Compound; Space group; Theory; Result
PbSb2O6-type CaSb2O6; P-31m; the Wannier-Mott model (on r2SCAN's masses and permittivity); "excitonic binding energy E_B from the Mott–Wannier model 0.447 eV; Wannier-Mott exciton radius 4.8 Å"
BiSbTe3; Pnma; r2SCAN; mean atomic volume 36.4 Å³ per atom